First-principles data

When a C atom (in C2H6AlO; bonded to 2 H, C and Al) of the adsorbed product of the step O-AlEt2* + H2O → O-AlEt(OH)* + C2H6 (earlier: AlEt3 monomer binds at O-H and loses Et as C2H6) on α-cristobalite SiO2(101) with 4.9 Q³ silanols/nm² (coverage = 0.61/nm2) is calculated with r²SCAN on r²SCAN+rVV10 geometries (remark: the product may have lower forms), the ground-state Bader charge of C is -0.68 e, the atoms-in-molecules (AIM) charge on C with the core vacancy present and its charge counted is -1.32 e and the Bader electrons gained by the adsorbate upon core-hole creation (overestimates the charge transfer) is 0.09.
We ran r²SCAN on r²SCAN+rVV10 geometries on a C atom (bonded to H, C and N; C-C 1.36 Å, C-N 1.38 Å) of intact adsorbed imidazole on (2×2)-O_hcp/Ru(0001) at θ_O = 0.25 (coverage = 0.99/nm2) and found that its ground-state Bader charge of C is 0.56 e, its atoms-in-molecules (AIM) charge on C with the core vacancy present and its charge counted is -0.81 e and its Bader electrons gained by the adsorbate upon core-hole creation (overestimates the charge transfer) is 0.54.
When a C atom (bonded to H, 2 C and Zr; one of 5 alike) of intact adsorbed ZrCp(NMe2)3 on adsorbate-free Mo(110) (coverage = 0.89/nm2) is calculated with r²SCAN on r²SCAN+rVV10 geometries (remark: the hole is probably overscreened in this small cell; a charge-transfer final state, so the main line may lie higher), the atoms-in-molecules (AIM) charge on C with the core vacancy present and its charge counted is -1.28 e and the Bader electrons gained by the adsorbate upon core-hole creation (overestimates the charge transfer) is 0.84.